formula; space group; method; result
Li4Sr3V2N6; C2/m; r²SCAN+rVV10; formation energy -1.04 eV per atom
coesite-type BeF₂; -; hybrid DFT (HSE06); magnetic moment 0.00 μB per atom